Calculated properties

compound  space group  system  functional  remark  result
Ba2Mg2P3  C2/m  (001) surface, ending in P over Mg and Ba, from the bulk band edges  HSE06  -  E_vac − E_CBM 3.8 eV
C₃Ca₄N₂Ni₃  C2/m  (010) face, C3Ca4N2Ni3-terminated, with C3Ca4N2Ni3 beneath  r2SCAN  -  scalar surface stress ½ Tr f (positive if tensile) 0.3 N/m
GeO₆Te₂  P2₁/c  (001) face, terminated by a half-occupied layer of O, with a half-occupied layer of Ge, a half-occupied layer of O and O beneath, from the bulk band edges  r2SCAN  -  ionization potential 7.9 eV
K₃Ge(OH)S₃·H₂O  P1̄  Co_Ge  HSE06  further charges may be stable  (+1/0) defect level above the top of the valence band 0.26 eV; (+1/0) defect level below the bottom of the conduction band 4.01 eV; (0/-1) defect level above the top of the valence band 1.32 eV; (0/-1) defect level below the bottom of the conduction band 2.96 eV; (-1/-2) defect level above the top of the valence band 2.71 eV; (-1/-2) defect level below the bottom of the conduction band 1.57 eV
BaGa₄O₇  P6₃/m  (101̄0) face, BaGa₂O₄-terminated, with Ga₄O₆ beneath, from the bulk band edges  HSE06  -  E_vac − E_CBM 2.4 eV
C₇H₁₂Li₂O₁₁S  P1̄  (001) face, terminated by 2 H, with a half-occupied layer of H and 2 O beneath, from the bulk band edges  HSE06  -  ionization potential 5.4 eV
AgDyPb  P6₃mc  (101̄0) face, terminated by a half-occupied layer of Dy, with AgPb beneath  r2SCAN  -  scalar surface stress ½ Tr f (positive if tensile) -0.6 N/m
Mg2B24C  P-4n2  (100) surface, ending in Mg2C over 2 B, from the bulk band edges  r2SCAN  -  ionization potential 4.5 eV
Ni₂Si₂Th  I4/mmm  (101) face, terminated by a half-occupied layer of Th, with Ni beneath  r2SCAN  -  vacuum work function 3.1 eV
In₆Sc₅Y  Immm  (001) face, Sc₂In₂-terminated, with Sc₂In₂ beneath and, on the other side, YScIn₂-terminated, with Sc₂In₂ beneath  r2SCAN  -  mean surface energy γ 1.00 J/m²; mean direction-averaged surface stress (tensile positive) 2.0 N/m
CsI₄  P2₁/c  (001) face, CsI-terminated, with I beneath, from the bulk band edges  HSE06  -  ionization potential 5.8 eV
Co2FeAl  Fm-3m  (100) surface, ending in 2 Co over FeAl and, on the other side, ending in FeAl over 2 Co  r2SCAN  -  mean surface energy γ 2.78 J/m²; mean direction-averaged surface stress (tensile positive) 2.7 N/m
AlF₅Sr  P2₁/c  Be_Al, on the 4e position, fractional coordinates 0.3, 0.21, 0.66  r²SCAN with HSE06 band edges  -  zero-phonon line energy E_ZPL for capture of an electron by the defect with charge 0 7.97 eV; structural relaxation energy after a defect of charge 0 captures an electron 1.62 eV; ⟨ħω⟩ (e⁻ capture, initial q = 0) 59 meV; lower limit of the Huang-Rhys parameter for electron capture at q = 0 27.5; classical barrier for nonradiative electron capture in the 0 charge state 6.23 eV; peak emission energy Eem for electron capture at charge 0 (if radiative) 6.35 eV
KO₃  I4/mcm  (101) face, O-terminated, with O and K₂O₂ beneath  r2SCAN  -  surface formation energy 0.2 J/m²
As₃PSn₂Zn₂  C2  V_P  r²SCAN+rVV10 with HSE06 band edges  further charges may be stable  (0/-1) defect level above the top of the valence band 0.57 eV; (0/-1) defect level below the bottom of the conduction band 0.40 eV
tetragonal Cu₂S  -  Zn_Cu, at the defect's most favorable μ limit  r²SCAN with HSE06 band edges  -  formation energy with the Fermi level at midgap 1.20 eV
SrCaPd2Zn  Imm2  (011) surface, ending in Pd over Sr  r2SCAN  -  vacuum work function 2.8 eV
C₄MoTa₄  I4/m  (101) face, Ta-terminated, with C and Ta beneath  r2SCAN  -  surface formation energy 3.1 J/m²
zincblende AsGa  F4̄3m  Ga_As–S_As complex  r2SCAN  -  (+1/0) defect level above the top of the valence band 0.05 eV; (0/-1) defect level above the top of the valence band 0.31 eV
AsIrSb  P2₁/c  N_As, at the defect's most favorable μ limit  r²SCAN with HSE06 band edges  further charges may be stable  E_f(q = +2, EF = E_VBM) 3.73 eV; E_f(q = +1, EF = E_VBM) 3.53 eV; E_f(q = 0, EF = E_VBM) 3.46 eV; E_f(q = -2, EF = E_VBM) 6.12 eV
Rb2GeS3  C2/m  Ge vacancy  r²SCAN+rVV10 with HSE06 band edges  -  zero-phonon line energy E_ZPL for capture of an electron by the defect with charge +1 2.56 eV; structural relaxation energy after a defect of charge +1 captures an electron 0.81 eV; peak emission energy Eem for electron capture at charge +1 (if radiative) 1.75 eV; luminescence band width at 300 K for capture of an electron by the defect with charge +1 0.51 eV
La16Ni8O33  I-4  (103) surface, ending in 4 O (out of 9 O) over O  r2SCAN  -  vacuum work function 4.3 eV
FeIr₃  Pm3̄m  dilute P solute  r2SCAN  it replaces Ir  enthalpy of solution at saturation 1.58 eV; volume change ΔV -0.8 Å³ per solute atom
O₈Sr₆Ti  Fm3̄m  Nb_Ti  r²SCAN with HSE06 band edges  further charges may be stable  unpaired-spin count for q = +1 0.00; unpaired-spin count for q = 0 1
CdC₄N₂H₄Cl₂  C2/m  V_N  HSE06  -  (0/-1) defect level above the top of the valence band 2.69 eV; (0/-1) defect level below the bottom of the conduction band 1.16 eV
SrAg₀.₂₃₃Cu₀.₇₆₇SF  P4/nmm  random alloy  r2SCAN  -  heat of mixing 11.1 meV atom⁻¹; interaction parameter of mixing Ω_mix 0.248 eV per shared site; ρ_calc 5.06 g/cm³; volume in excess of the Vegard's law prediction 1.1 %
baddeleyite-type HfO₂  -  Ba_Hf–Ti_Hf complex  HSE06  -  (-2/-3) defect level above the top of the valence band 4.49 eV; (-2/-3) defect level below the bottom of the conduction band 1.20 eV
InNi₂Tb₂  Cmmm  (001) face, terminated by 2 Tb, with Ni₂In beneath  r2SCAN  -  vacuum work function 3.1 eV
O₃RhY  Pnma  (001) face, terminated by 2 O, with O beneath  r2SCAN  -  outward relaxation of surface O atoms relative to the slab center -0.14 Å
Ag₂AlBS₄  I4̄  V_Al, at the defect's most favorable μ limit  r²SCAN with HSE06 band edges  -  E_f(q = +2, EF = E_VBM) 1.24 eV; E_f(q = +1, EF = E_VBM) 0.97 eV; E_f(q = 0, EF = E_VBM) 1.86 eV; E_f(q = -1, EF = E_VBM) 3.07 eV; E_f(q = -2, EF = E_VBM) 4.27 eV; E_f(q = -3, EF = E_VBM) 6.07 eV
CrMoF6  R-3  (01-12) surface, ending in F over 2 F  r²SCAN+U  -  E − E_VBM of occupied surface states 1.01 eV; depth of empty surface states below the conduction band minimum 0.91 eV; scalar surface stress ½ Tr f (positive if tensile) 0.0 N/m
zinc-blende AlAs  F-43m  C on As's site next to interstitial H  HSE06  -  (0/-2) defect level above the top of the valence band 1.65 eV; (0/-2) defect level below the bottom of the conduction band 0.44 eV